At the r2SCAN+rVV10 level, a surface Cu atom (bonded to H and 9 Cu; level with the adsorbate-free surface's top heavy atom; one of 4 alike) beside the adsorbed product of the step H2 → H* + H* (H2 dissociates at a bond to H) on bare Cu(111) (coverage 1.14 per nm²) (remark: the product may have lower forms) shows an interatomic distance between bonded Cu and H atoms of 1.73 Å, a shortest Cu–Cu bond length of 2.51 Å and a largest bond length d(Cu–Cu) of 2.55 Å.